Within HSE06 at r2SCAN's lattice, an interstitial H atom in monoclinic HZO (HfZrO4) (#7) (polar orthorhombic phase, Hf and Zr in alternate (001) planes, charge +1, C1 symmetry, local vibrational mode: the 2nd highest of 3, a bend or wag of H across its bond to O) is found to have a harmonic frequency of 972 cm⁻¹.
Within r2SCAN+rVV10, a wurtzite ZnO(0001) surface, pre-fluorinated with 5.6 bridging F per nm², onto which 5.5 HF per nm² have been adsorbed (1.08 nm² surface cell) (remark: a rebuilt layer, which a real surface needn't reach; the polar slab has an unscreened field) is found to have a mean net atomic charge (Bader) of added F with 3 Zn neighbors of -0.79 e and an average F-Zn distance for added F with 3 bonded Zn neighbors of 2.107 Å.
initially clean Cu(110) after adsorption of 8.4 H atoms per nm² (0.72 nm² surface cell) was studied in rev-vdW-DF2//r2SCAN+rVV10 (remark: r2SCAN+rVV10 missed its lab check on level shifts), where its WF equals 5.17 eV and its work function change upon surface modification equals 0.44 eV.
Within r2SCAN+rVV10, a single Cu adatom on Ru(0001) with Co in a quarter of its top layer (remark: not checked against measurements; the added element's arrangement is assumed) is found to have a ΔE_hop, easy direction of 0.129 eV.